Calculated properties

compound; space group; method; shear modulus [GPa]; Young's modulus [GPa]
VSbO4; I4_1md, #109; r2SCAN+U; 109; 281
NbLi2NaO4; I-42m, #121; DFT-r2SCAN; 23.9; 62
CuBaB2O5; C2, #5; DFT-r2SCAN; 26; 69
ReO2Cl2; I4/mmm, #139; r2SCAN+rVV10; 43; 105
BiBaCs; F-43m, #216; r2SCAN+rVV10; 5; 13.6
PtCdCl6; R-3, #148; r2SCAN+rVV10; 19; 49
1T-VSeS; -; r2SCAN+rVV10; 23; 58
CdAuLa; P-62m, #189; DFT-r2SCAN; 23; 63
Ir3OsCe2; P6_3/mmc, #194; DFT-PBE; 59.3; 162
Pt7Ru2Hf3; P4/mmm, #123; DFT-r2SCAN; 124; 320
InPt5Si; P4/mmm, #123; DFT-r2SCAN; 75; 202
U2Ru2Sn; P4/mbm; DFT-r2SCAN; 32; 88
ReLaN3; R-3c, #167; DFT-r2SCAN; 105; 279
SbO2F; Cmc2_1, #36; r2SCAN+rVV10; 30; 78
Ni3PtB; Pm-3m; DFT-r2SCAN; 61; 167
Y2RbF7; Cmmm, #65; DFT-r2SCAN; 25; 67